DFT results

Compound	Symmetry	Theory	Remark	K/G	Speed of longitudinal sound waves [km s⁻¹]	Shear sound velocity [km s⁻¹]	Mean acoustic wave velocity [km s⁻¹]	Debye temperature (ΘD) [K]	κ_min [W/(m K)]	experiment
rhombohedral Co1 O6 Sc2 Ti1	R3, #146	r2SCAN+U	-	2.39	7.98	4.14	4.63	620	1.8	-
cubic Ag3 Ga8	Pm-3m, #221	DFT-r2SCAN	metallic, and in good metals electrons carry most of the heat	3.31	3.69	1.71	1.93	215	0.55	-
tetragonal Ba2 N2 Zn1	I4/mmm, #139	DFT-r2SCAN	-	2.35	4.10	2.14	2.39	252	0.58	-
tetragonal Cr1 Mn1 Ta4	P4/mmm, #123	DFT-r2SCAN	metallic, and in good metals electrons carry most of the heat	2.69	4.75	2.37	2.66	317	0.84	-
AgSeO4	C2/c	DFT-r2SCAN	-	1.61	2.89	1.69	1.87	223	0.56	-
tetragonal Ca3 La1 Sn12	P4/mmm, #123	DFT-r2SCAN	metallic, and in good metals electrons carry most of the heat	1.90	3.68	2.05	2.28	227	0.48	-
orthorhombic Au5 Cu6 Ga1	Cmmm, #65	DFT-r2SCAN	metallic, and in good metals electrons carry most of the heat	4.66	3.76	1.54	1.74	213	0.64	-
BaLaPd8B2	P6/mmm	DFT-r2SCAN	metallic, and in good metals electrons carry most of the heat	2.50	4.52	2.31	2.59	300	0.77	-
orthorhombic La1 N4 Nb1 Sr2	Pmn2₁, #31	DFT-r2SCAN	-	5.66	4.56	1.73	1.96	217	0.62	-
orthorhombic Cr1 Ir1 V4	Cmmm, #65	DFT-r2SCAN	metallic, and in good metals electrons carry most of the heat	1.67	5.96	3.44	3.82	483	1.3	-
tetragonal Ag2 Te1 Y5	I4/mcm, #140	DFT-r2SCAN	metallic, and in good metals electrons carry most of the heat	2.27	3.93	2.07	2.32	230	0.50	-
hexagonal C2 Mn1 Sc1	P6₃/mmc, #194	DFT-r2SCAN	metallic, and in good metals electrons carry most of the heat	1.36	8.45	5.15	5.69	770	2.2	-
tetragonal Al4 Au1 Pt3 Y2	P-4m2, #115	DFT-r2SCAN	metallic, and in good metals electrons carry most of the heat	4.34	4.24	1.78	2.01	226	0.62	-
tetragonal Ag1 Pd6 Sc1	P4/mmm, #123	DFT-r2SCAN	metallic, and in good metals electrons carry most of the heat	3.28	4.60	2.14	2.41	287	0.79	-
trigonal Ga1 Se3 Si1	P-31m, #162	r2SCAN+rVV10	-	1.88	3.60	2.01	2.24	234	0.52	-
Ta4MoAs4	I4/m	DFT-r2SCAN	metallic, and in good metals electrons carry most of the heat	1.71	4.67	2.68	2.98	337	0.81	-
Fe3V2W(PO4)6	R3	r2SCAN+U	-	2.29	7.65	4.02	4.50	580	1.6	-
triclinic C₃₀H₂₂Cl₄CuN₈O₄	P-1, #2	r2SCAN+rVV10	-	1.84	3.75	2.11	2.35	320	0.93	-
monoclinic B36 C1 Ca2 Si9	Cm, #8	DFT-r2SCAN	metallic, and in good metals electrons carry most of the heat	1.45	11.2	6.73	7.45	1025	2.9	-
hexagonal GaTe	-	r2SCAN+rVV10	-	1.54	3.01	1.78	1.97	188	0.37	GaTe (monoclinic, C2/m): Debye temperature 158 K
orthorhombic Gd1 P1 S1	Pnma, #62	DFT-r2SCAN	-	1.54	5.10	3.01	3.33	362	0.82	-
monoclinic O4 Pd1 S1	C2/c, #15	DFT-r2SCAN	-	2.04	3.28	1.78	1.99	245	0.65	-
tetragonal La1 Ru2 Si2 Sr1	P4mm, #99	DFT-r2SCAN	metallic, and in good metals electrons carry most of the heat	1.30	4.04	2.49	2.75	290	0.63	-
trigonal In6 Sn1 Sr2	P-3m1, #164	DFT-r2SCAN	metallic, and in good metals electrons carry most of the heat	2.74	3.11	1.54	1.73	168	0.37	-
tetragonal In2 Pd9 V1	P4/mmm, #123	DFT-r2SCAN	metallic, and in good metals electrons carry most of the heat	2.91	4.66	2.26	2.54	304	0.82	-
TiV2B6	P6/mmm	DFT-r2SCAN	metallic, and in good metals electrons carry most of the heat	1.08	11.3	7.26	7.97	1187	3.6	-
tetragonal La2 O5 Pd2	P4₂/m, #84	DFT-r2SCAN	-	2.53	5.42	2.76	3.09	381	1.0	-
Y4AuGa3	Pmm2	DFT-r2SCAN	metallic, and in good metals electrons carry most of the heat	1.87	4.43	2.47	2.75	284	0.63	-
tetragonal Bi2 Hf1 Mg1 Pd2	I-42d, #122	DFT-r2SCAN	metallic, and in good metals electrons carry most of the heat	2.59	3.76	1.90	2.13	224	0.53	-
orthorhombic Ag2 In1 Zr2	Cmmm, #65	DFT-r2SCAN	metallic, and in good metals electrons carry most of the heat	2.89	4.28	2.08	2.34	257	0.64	-
rhombohedral Ga2 La2 Se1	R-3m, #166	r2SCAN+rVV10	metallic, and in good metals electrons carry most of the heat	1.40	4.64	2.80	3.10	313	0.66	-
tetragonal La1 Pd4 Sn2	I4/mcm, #140	DFT-r2SCAN	metallic, and in good metals electrons carry most of the heat	5.10	4.04	1.59	1.80	198	0.55	-